Formula  Symmetry  Functional  Calculated band gap [eV]
CrSiP  C2/m  r²SCAN  0.0